crystal	functional	shortest bond from adsorbate Cu to surface Cu [Å]	shortest bond from adsorbate C to surface Cu [Å]	shortest bond from adsorbate O to surface Cu [Å]	longest C-C bond length within the adsorbate [Å]	longest Cu-O bond length within the adsorbate [Å]	longest C-O bond length within the adsorbate [Å]
Cu(CH3C(O)CHC(CH2)O)(P(CH3)3) adsorbed on Cu(111)	rev-vdW-DF2	2.42	2.08	2.08	1.51	2.23	1.31